DFT-r2SCAN run on alpha-ThSi2-type LaGe2, +0.5% [001] uniaxial strain finished: calculated bandgap energy = 0.0 eV [experimental value: unstrained LaGe2 (ThSi2 type (tI12), I41/amd): band gap 0 eV (a metal, no gap)]
AM05 run on HfAu2Cu (P4/mmm, No. 123) finished: calculated bandgap energy = 0.0 eV
evGW0@r2SCAN run on Cd3Zn2STe4 (Cm, No. 8) finished: calculated bandgap energy = 1.9 eV
DFT-HSE06 run on LaAuZn3 (I4mm) (remark: doubtful: it relaxed to a cell whose proportions differ from the given one's by over 8%) finished: calculated bandgap energy = 0.0 eV
DFT-r2SCAN run on TiV5C4N2 (C2, No. 5) finished: calculated bandgap energy = 0.0 eV
OFR2 run on HfZrPb4 (P-1, No. 2) finished: calculated bandgap energy = 0.0 eV
DFT-HSE06 run on Ti2Ni (I4/mcm, No. 140), keeping the Hf2Ni lattice finished: calculated bandgap energy = 0.0 eV
BEEF-vdW run on Ag4Al3 (Immm), +2% biaxial strain in the (001) plane finished: calculated bandgap energy = 0.0 eV
WC run on LaMnSi (P4/nmm, No. 129), keeping the LaMnGe lattice finished: calculated bandgap energy = 0.0 eV
revM06 run on Ba2ZrS2Te2 (I4/mmm) finished: calculated bandgap energy = 2.0 eV
HISS run on Cs2P2SO5 (Imm2, No. 44) finished: calculated bandgap energy = 6.3 eV
DFT-HSE06 run on NiAs-type MgTe (P63/mmc), +1% biaxial strain in the (0001) plane finished: calculated bandgap energy = 1.4 eV [experimental value: unstrained MgTe (phase not stated): band gap 3.5 eV (approximate value)]
DFT-HSE06 run on CsMgBr3 (P6_3/mmc, No. 194) finished: calculated bandgap energy = 5.3 eV
HISS run on Pb3SnSe4 (C2/m, No. 12) finished: calculated bandgap energy = 0.5 eV
LC-ωPBE run on LiTlC (F-43m, No. 216) finished: calculated bandgap energy = 3.1 eV
TASK run on CaSeO4 (I-4, No. 82) finished: calculated bandgap energy = 6.7 eV